Simulation summary

A Zn atom (neighbours O at 1.93, 1.95, 2.01 and 2.17 Å; nearest metal In at 2.97 Å; 2.18 Å from the defect) at an O vacancy (charge +1; the missing O was bonded to 3 In and 1 Zn; nearest metals In at 2.1 Å, Zn at 2.2 Å, In at 2.3 Å, In at 2.5 Å and Ga at 3.3 Å) in amorphous In-Ga-Zn-O (In:Ga:Zn = 2:1:1) was studied in r2SCAN (remark: a learned potential made the glass; it may ionize in a larger cell; this form is never the stable one in HSE06), where its integrated s spin density within the atom's PAW sphere equals 0.008 electrons, its p-projected spin density integrated over the atomic PAW sphere equals 0.004 electrons and its nd↑ − nd↓ in the atom's PAW sphere equals 0.003 electrons.
An O atom (neighbours Ga at 1.83 Å (which has 4 O), Zn at 1.97 Å (3 O), In at 2.13 Å (5 O); 3.14 Å from the defect) at an O vacancy (charge +1; the missing O was bonded to 1 In, 1 Ga and 1 Zn; nearest metals Ga at 1.5 Å, Zn at 2.0 Å, In at 2.4 Å, Zn at 3.0 Å and In at 3.6 Å) in low-density amorphous InGaZnO₄ (5.24 g/cm³) was studied in HSE06 on r2SCAN geometries (remark: a learned potential made the glass; this form is never the stable one in HSE06), where its integrated s spin density within the atom's PAW sphere equals 0.007 electrons and its p-projected spin density integrated over the atomic PAW sphere equals 0.061 electrons.
Within HSE06 on r2SCAN geometries, an O atom (neighbours In at 2.05 Å (which has 6 O), In at 2.08 Å (4 O), In at 2.16 Å (6 O); 2.49 Å from the defect) at an O vacancy holding two H (charge +1; as two H on metals; the missing O was bonded to 1 In and 3 Zn; nearest metals In at 1.9 Å, Zn at 2.1 Å, Zn at 2.2 Å, Zn at 2.4 Å and In at 3.3 Å) in a-InZnO (In:Zn = 1:3) (remark: a learned potential made the glass; the structure isn't a minimum in HSE06; this form is never the stable one in HSE06) is found to have an integrated s spin density within the atom's PAW sphere of 0.002 electrons and a p-projected spin density integrated over the atomic PAW sphere of 0.051 electrons.
An In atom (neighbours O at 2.01, 2.19, 2.19, 2.20 and 2.47 Å; H at 1.95 Å; nearest metal Zn at 2.96 Å; 1.95 Å from the defect) at an O vacancy holding two H (charge +1; as two H on metals; the missing O was bonded to 4 In and 1 Zn; nearest metals Zn at 1.9 Å, In at 2.4 Å, In at 2.6 Å, In at 2.8 Å and In at 2.8 Å) in a-InZnO (In:Zn = 5:1) was studied in HSE06 on r2SCAN geometries (remark: a learned potential made the glass; the structure isn't a minimum in HSE06; this form is never the stable one in HSE06), where its integrated s spin density within the atom's PAW sphere equals 0.010 electrons, its p-projected spin density integrated over the atomic PAW sphere equals 0.013 electrons and its nd↑ − nd↓ in the atom's PAW sphere equals 0.016 electrons.
A Ga atom (neighbours O at 1.81, 1.83, 1.85 and 1.86 Å; nearest metal Zn at 2.83 Å; 2.97 Å from the defect) at interstitial H (charge 0; as H on metal; nearest metals Zn at 1.9 Å, Ga at 2.2 Å, Ga at 2.8 Å, Ga at 2.9 Å and Ga at 3.0 Å) in a-GaZnO (Ga:Zn = 5:1) was studied in r2SCAN (remark: a learned potential made the glass; this form is never the stable one in HSE06), where its integrated s spin density within the atom's PAW sphere equals -0.001 electrons, its p-projected spin density integrated over the atomic PAW sphere equals -0.001 electrons and its nd↑ − nd↓ in the atom's PAW sphere equals 0.001 electrons.
An H atom (neighbours Ga at 1.65 Å (which has 4 O), Ga at 1.70 Å (4 O); nearest O at 2.35 and 2.46 Å) at an O vacancy holding one H (charge 0; as H on metal; the missing O was bonded to 3 Ga; nearest metals Ga at 1.7 Å, Ga at 1.8 Å, Ga at 2.4 Å, Ga at 3.0 Å and Ga at 3.2 Å) in amorphous Ga₂O₃ was studied in r2SCAN (remark: a learned potential made the glass; this form is never the stable one in HSE06), where its integrated s spin density within the atom's PAW sphere equals 0.000 electrons.
An O atom (neighbours Ga at 1.83 Å (which has 3 O), Ga at 1.91 Å (5 O), Ga at 1.93 Å (5 O); 2.63 Å from the defect) at an O vacancy (charge +1; the missing O was bonded to 4 Ga; nearest metals Ga at 1.9 Å, Ga at 2.2 Å, Ga at 2.3 Å, Ga at 2.4 Å and Ga at 3.5 Å) in a-InGaO (In:Ga = 1:5) was studied in r2SCAN (remark: a learned potential made the glass; it may ionize in a larger cell; this form is never the stable one in HSE06), where its integrated s spin density within the atom's PAW sphere equals 0.008 electrons and its p-projected spin density integrated over the atomic PAW sphere equals 0.045 electrons.
A Ga atom (neighbours O at 1.82, 1.84, 1.84 and 1.86 Å; nearest metal Zn at 2.99 Å; 4.45 Å from the defect) at an O vacancy (charge +1; the missing O was bonded to 2 Ga and 2 Zn; nearest metals Zn at 1.4 Å, Ga at 1.8 Å, Zn at 2.3 Å, Ga at 2.3 Å and Ga at 3.4 Å) in amorphous In-Ga-Zn-O (In:Ga:Zn = 1:3:2) was studied in r2SCAN (remark: a learned potential made the glass; this form is never the stable one in HSE06), where its integrated s spin density within the atom's PAW sphere equals 0.003 electrons, its p-projected spin density integrated over the atomic PAW sphere equals 0.002 electrons and its nd↑ − nd↓ in the atom's PAW sphere equals 0.001 electrons.